crystal, case, theory, work function [eV]
tantalum disulfide (TaS2), atomically thin sheet, r2SCAN+D3(BJ), 5.1